DFT results

| crystal | symmetry | method | remark | result |
|---|---|---|---|---|
| monoclinic LiZnBO3 | Cc | r²SCANh | without LO-TO splitting | highest zone-center phonon frequency 1337 cm-1 |
| cubic V4W3Al | Im-3m | r2SCAN | - | formation energy -0.16 eV/atom |